compound; space group; functional; result
ordered Ba0.25Sr0.5Ca0.25S; P2/m, No. 10; r2SCAN+rVV10; "mean Bader charge (Ba) 1.43 e; mean Bader charge (Sr) 1.52 e; mean Bader charge (Ca) 1.55 e; mean Bader charge (S) -1.51 e"
Sc4Ti3O12; P1, No. 1; r2SCAN; "mean Bader charge (Sc) 2.11 e; mean Bader charge (Ti) 2.35 e; mean Bader charge (O) -1.29 e"
FeCo6Rh; Amm2, No. 38; r2SCAN; "mean Bader charge (Fe) 0.38 e; mean Bader charge (Co) 0.04 e; mean Bader charge (Rh) -0.64 e"
Tl2AgNp2Se6; P-1, No. 2; r2SCAN+rVV10; "mean Bader charge (Tl) 0.59 e; mean Bader charge (Ag) 0.44 e; mean Bader charge (Np) 1.88 e; mean Bader charge (Se) -0.90 e"
Ba7PtAu4; Cm, No. 8; r2SCAN; "mean Bader charge (Ba) 1.12 e; mean Bader charge (Pt) -1.74 e; mean Bader charge (Au) -1.53 e"
Zr2Ti2GaC3; P63/mmc, No. 194; r2SCAN; "mean Bader charge (Zr) 1.92 e; mean Bader charge (Ti) 1.58 e; mean Bader charge (Ga) -0.94 e; mean Bader charge (C) -2.02 e"
Ir2CuZn; C2/m, No. 12; r2SCAN; "mean Bader charge (Ir) -0.42 e; mean Bader charge (Cu) 0.27 e; mean Bader charge (Zn) 0.57 e"
CsCl-type HoZn; -; r2SCAN; "mean Bader charge (Ho) 1.35 e; mean Bader charge (Zn) -1.35 e"
Ir2TiSn; I4/mmm; r2SCAN; "mean Bader charge (Ir) -1.13 e; mean Bader charge (Ti) 1.54 e; mean Bader charge (Sn) 0.72 e"
Mg4CuGa5; I4, No. 79; r2SCAN; "mean Bader charge (Mg) 1.52 e; mean Bader charge (Cu) -1.00 e; mean Bader charge (Ga) -1.01 e"
Ca2Pd3PtGa4; P-4m2, No. 115; r2SCAN; "mean Bader charge (Ca) 1.44 e; mean Bader charge (Pd) -0.95 e; mean Bader charge (Pt) -1.07 e; mean Bader charge (Ga) 0.26 e"
La6Ga2Si; Immm; r2SCAN; "mean Bader charge (La) 0.85 e; mean Bader charge (Ga) -1.50 e; mean Bader charge (Si) -2.08 e"